Simulation summary

According to HSE06+D3(BJ), HfZrSn2S8 in P2/m, monoclinic has an E_onset (α = 10 μm⁻¹) of 2.472 eV, a reflectance (589 nm) of 27.97 %, a refractive index at 589 nm of 3.224, a 589 nm extinction coefficient of 0.246, a refractive index at 193 nm of 3.025 and a 193 nm extinction coefficient of 1.791. According to PBEsol, Zn3P2O8 in P-1, triclinic has an E_onset (α = 10 μm⁻¹) of 5.386 eV, a reflectance (589 nm) of 8.980 %, a refractive index at 589 nm of 1.856, a 589 nm extinction coefficient of 0.000, a refractive index at 193 nm of 2.205 and a 193 nm extinction coefficient of 0.457. According to HSE06+D3, SnPtS2Se2 in C2/m, monoclinic has an E_onset (α = 10 μm⁻¹) of 2.167 eV, a reflectance (589 nm) of 35.12 %, a refractive index at 589 nm of 3.878, a 589 nm extinction coefficient of 0.340, a refractive index at 193 nm of 2.159 and a 193 nm extinction coefficient of 1.716. According to GW (G₀W₀@HSE06), BaSrIn4O8 in Pm has an E_onset (α = 10 μm⁻¹) of 5.006 eV, a reflectance (589 nm) of 9.318 %, a refractive index at 589 nm of 1.879, a 589 nm extinction coefficient of 0.000, a refractive index at 193 nm of 2.183 and a 193 nm extinction coefficient of 0.384. According to r2SCAN, Ba3SiS3O2 in Cmm2, orthorhombic has an E_onset (α = 10 μm⁻¹) of 3.774 eV, a reflectance (589 nm) of 13.44 %, a refractive index at 589 nm of 2.158, a 589 nm extinction coefficient of 0.000, a refractive index at 193 nm of 2.576 and a 193 nm extinction coefficient of 1.113. At the vdW-DF2 level, VSe2H in R3m, rhombohedral shows an E_onset (α = 10 μm⁻¹) of 1.548 eV, a reflectance (589 nm) of 50.86 %, a refractive index at 589 nm of 4.920, a 589 nm extinction coefficient of 2.236, a refractive index at 193 nm of 1.066 and a 193 nm extinction coefficient of 1.050. At the r²SCAN+D3(BJ) level, Bi2Sb2SeTe5 in P2/m, monoclinic shows an E_onset (α = 10 μm⁻¹) of 1.117 eV, a reflectance (589 nm) of 62.65 %, a refractive index at 589 nm of 5.769, a refractive index at 193 nm of 1.128 and a 193 nm extinction coefficient of 1.131. At the r²SCAN+D3(BJ) level, Te3SeO8 in Pm, monoclinic shows an E_onset (α = 10 μm⁻¹) of 4.037 eV, a reflectance (589 nm) of 15.23 %, a refractive index at 589 nm of 2.280, a 589 nm extinction coefficient of 0.000, a refractive index at 193 nm of 2.096 and a 193 nm extinction coefficient of 1.489.